Task: estimate the r2SCAN+rVV10 result for the band of the antisymmetric Hf-O stretch of O bonded to three Hf and Mo (mixed with the Hf-O stretch of O bonded to Hf and Mo; Mo-O stretch of O bonded to three Hf and Mo; one mode per cell) at the reacting site before the step O-MoO2Cl* + H2O → O-MoO2(OH)* + HCl (earlier: MoO2Cl2 binds at O-H and loses Cl as HCl) on hydroxylated monoclinic HfO2(-111), with 2.3 terminal OH and 2.3 bridging OH per nm² (1.3 nm² cell) (remark: less sure, as it couples to atoms that were held).
Answer: participation of the named motion in the band 45 %

Q: What does r2SCAN+rVV10 give for the band of the skeletal bend at N bonded to two C and two Mo (mixed with the skeletal bend at Mo bonded to 10 Mo and N; one mode per cell) at the reacting site after the step SiH3(NiPr2) → SiH3* + NiPr2* on bare Mo(110) (1.1 nm² cell) (remark: the product may have lower forms)?
A: The participation of the named motion in the band is 52 %.

Q: What does r2SCAN+rVV10 give for the band of the torsion of OH bonded to Si (mixed with the symmetric N-C stretch of CH3 bonded to N; the higher in wavenumber of 2 such; one mode per cell) at the reacting site after the step O-H* + SiMe2(NMe2)2 → O-SiMe(NMe2)2* + CH4 on OH-terminated amorphous SiO2 (4.1 OH nm⁻²) (1.5 nm² cell) (remark: one small patch, and a learned potential made the glass; the product may have lower forms)?
A: The participation of the named motion in the band is 51 %.

Q: What does r2SCAN+rVV10 give for the band of the rock of CH3 bonded to Si (mixed with the antisymmetric Si-C stretch of CH3 bonded to Si; the 2nd highest in wavenumber of 3 such; 2 modes per cell) at the reacting site after the step O-H* + SiMe3(NMe2) → O-SiMe3* + HNMe2 on hydroxylated α-Al2O3(1-102) surface with 4.1 terminal and 4.1 bridging OH groups per nm² (1.2 nm² cell) (remark: the product may have lower forms)?
A: The participation of the named motion in the band is 57 %.

Q: What does r2SCAN+rVV10 give for the band of the antisymmetric Si-C stretch of CH3 bonded to Si (mixed with the rock of CH3 bonded to Si; 2 modes per cell) at the reacting site after the step N-H* + SiMe3Cl → N-SiMe3* + HCl on β-Si3N4(0001) with 6.0 NH2/nm² and 6.0 NH/nm² (1.5 nm² cell) (remark: the product may have lower forms; less sure, as it couples to atoms that were held)?
A: The participation of the named motion in the band is 45 %.

Task: estimate the r2SCAN+rVV10 result for the band of the In-O stretch of O bonded to Al, Ga and In (mixed with the bend of OH bonded to Al and In; one mode per cell) at the reacting site before the step O-H* + O-AlMe2* → (O)2AlMe* + CH4 (earlier: AlMe3 monomer binds at O-H and loses Me as CH4) on OH-terminated amorphous InGaZnO4 (6.9 OH nm⁻²) (1.2 nm² cell) (remark: one small patch, and a learned potential made the glass; noisy force constants; less sure, as it couples to atoms that were held).
Answer: participation of the named motion in the band 19 %

Q: What does r2SCAN+rVV10 give for the band of the skeletal bend at CH bonded to two C and two Ru (mixed with the skeletal bend at CH bonded to two C and Ru; Ru-C stretch of CH bonded to two C and Ru; one mode per cell) at the reacting site before the step C5H5* → C5H4* + H* (earlier: Cp is adsorbed alone) on clean (0001) surface of ruthenium (1.0 nm² cell)?
A: The participation of the named motion in the band is 46 %.

Q: What does r2SCAN+rVV10 give for the band of the scissor of CH2 bonded to two C (2 modes per cell) at the reacting site after the step Ru(EtCp)2 → C14H17Ru* + H* (Ru(EtCp)2 dissociates at a C-H bond of an ethyl's CH3) on clean (111) surface of iridium (1.0 nm² cell) (remark: the product may have lower forms)?
A: The participation of the named motion in the band is 79 %.